a Si dangling bond (backed by three O) near the interface of SiO2 on Si0.75Ge0.25(001) strained to Si, 3.6 Å into the amorphous SiO2 from interface 2, total charge 0, reaction: Si-F + H2O → Si-OH + HF by HISS (remark: one path at one site in one model; not checked against measurements) -> energy of the initial state with respect to a lone neutral passivated site and a free H2O molecule -0.11 eV, E(TS) w.r.t. isolated passivated site (q = 0) + gas-phase H2O 1.29 eV